Calculated properties

An ordered monolayer of the phosphonic acid C12H27O3P (R-PO(OH)2 → RPO3H* + ½ H2, R = dodecyl) on clean Ni(111) single-crystal surface (molecules packed at 3.21 per nm², 1 to a cell) was studied in rev-vdW-DF2 (remark: this kind of calculation missed its lab check), where its d$_{SAM}$ (top uncoated-surface atom to top adsorbate atom, excl. H) equals 11.7 Å.
An ordered monolayer of the amine C10H6F17N (R-NH2 → RNH2*, R = 1H,1H,2H,2H-perfluorodecyl) on bare wurtzite ZnO(10-10) (1.99 molecules per nm², 1 per cell) was studied in rev-vdW-DF2 (remark: this kind of calculation missed its lab check), where its d$_{SAM}$ (top uncoated-surface atom to top adsorbate atom, excl. H) equals 8.9 Å.
An ordered monolayer of the carboxylic acid C8H8O2 (R-COOH → RCOO* + ½ H2, R = benzyl) on bare Rh(111) (3.22 molecules per nm², 1 per cell) was studied in rev-vdW-DF2 (remark: this kind of calculation missed its lab check), where its d$_{SAM}$ (top uncoated-surface atom to top adsorbate atom, excl. H) equals 6.3 Å.
An ordered monolayer of the sulfonic acid C10H5F17O3S (R-SO3H → RSO3* + H*, R = 1H,1H,2H,2H-perfluorodecyl, H* on a surface anion) on bare (100) surface of MgO (molecules packed at 3.79 per nm², 2 to a cell) was studied in rev-vdW-DF2 (remark: this kind of calculation missed its lab check), where its d$_{SAM}$ (top uncoated-surface atom to top adsorbate atom, excl. H) equals 15.7 Å.
Within rev-vdW-DF2, an ordered monolayer of the sulfonic acid C6H6O3S (R-SO3H → RSO3* + H*, R = phenyl, H* on a surface anion) on bare (10$\bar{1}$0) surface of GaN (molecules packed at 3.04 per nm², 1 to a cell) (remark: this kind of calculation missed its lab check) is found to have a d$_{SAM}$ (top uncoated-surface atom to top adsorbate atom, excl. H) of 5.9 Å.
An ordered monolayer of the carboxylic acid C7H6O2 (R-COOH → RCOO* + H*, R = phenyl, H* on a surface anion) on bare tetragonal SrTiO3(001), TiO2-ended (molecules packed at 4.95 per nm², 3 to a cell) was studied in rev-vdW-DF2 (remark: this kind of calculation missed its lab check), where its d$_{SAM}$ (top uncoated-surface atom to top adsorbate atom, excl. H) equals 6.8 Å.
Within rev-vdW-DF2, an ordered monolayer of the alcohol C18H38O (R-OH → RO* + H*, R = octadecyl, H* on a surface anion) on pristine α-Al$_{2}$O$_{3}$(1$\bar{1}$02) (molecules packed at 4.11 per nm², 1 to a cell) (remark: this kind of calculation missed its lab check) is found to have a d$_{SAM}$ (top uncoated-surface atom to top adsorbate atom, excl. H) of 17.4 Å.
An ordered monolayer of the amine C8H19N (R-NH2 → RNH2*, R = octyl) on unpassivated (110) face of rutile-structured SnO$_{2}$ (molecules packed at 2.33 per nm², 1 to a cell) was studied in rev-vdW-DF2 (remark: this kind of calculation missed its lab check; sensitive to the slab's thickness), where its d$_{SAM}$ (top uncoated-surface atom to top adsorbate atom, excl. H) equals 4.8 Å.
Within rev-vdW-DF2, an ordered monolayer of the sulfonic acid C4H10O3S (R-SO3H → RSO3* + ½ H2, R = butyl) on bare Ir(111) (4.49 molecules per nm², 2 per cell) (remark: this kind of calculation missed its lab check) is found to have a d$_{SAM}$ (top uncoated-surface atom to top adsorbate atom, excl. H) of 7.3 Å.
Within rev-vdW-DF2, an ordered monolayer of the phosphonic acid C18H39O3P (R-PO(OH)2 → RPO3* + H2, R = octadecyl) on clean Al(111) single-crystal surface (molecules packed at 3.63 per nm², 1 to a cell) (remark: this kind of calculation missed its lab check) is found to have a d$_{SAM}$ (top uncoated-surface atom to top adsorbate atom, excl. H) of 18.3 Å.